DFT results

Th<sub>4</sub>O<sub>4</sub>Te<sub>3</sub> [I4/mmm], ISPIN = 1 by r²SCAN => enthalpy of formation -2.90 eV per atom